Computed values

DFT (r2SCAN) gives orthorhombic Nb4B [#59] a cell volume per atom of 15 Å³ per atom.
DFT (r2SCAN) gives monoclinic Fe6H [#12] a cell volume per atom of 10 Å³ per atom.
r²SCAN+rVV10 gives orthorhombic GaSiAsO5 [#63] a net magnetization of 0.0 μ_B/atom.
r²SCAN+rVV10 predicts that the (001) surface of BaV2S5 [Pmmn] has a surface energy of 0.4 J m⁻².
r²SCAN+rVV10 predicts that monoclinic ZrSi2S6 [#14] has a cell volume per atom of 23 Å³ per atom.
BEEF-vdW gives VRe [Pm-3m] (compare: elements) a BEEF-vdW formation energy of -0.351 eV per atom and a σ(ΔE_f) over the BEEF-vdW ensemble of 0.018 eV per atom.
DFT (r2SCAN) gives rhombohedral Zn3BN3 [#161] a net magnetization of 0.0 μ_B/atom.
DFT (r2SCAN) gives X1-gadolinium oxyorthosilicate a ρ_calc of 6.77 g/cc, a signed distance to the hull of all other phases (positive above) of -39 meV atom⁻¹ and a cohesion energy of 6.93 eV per atom. In the lab, Gd2SiO5 (P21/c) shows a density of 6.7 g/cm³.
r²SCAN+rVV10 gives orthorhombic LiHgAs [#62] a net magnetization of 0.0 μ_B/atom.
DFT (r2SCAN) gives monoclinic Ca3RuInP4 [#8] a cell volume per atom of 22 Å³ per atom.
DFT (r2SCAN) gives tetragonal Ra2BaIrO6 [#87] a ρ_calc of 8.57 g/cc, a signed distance to the hull of all other phases (positive above) of -44 meV atom⁻¹ and a cohesion energy of 5.09 eV per atom.
DFT (r2SCAN) predicts that V4MnNiIrSn [R-3m] has a calculated electronic band gap of 0.0 eV.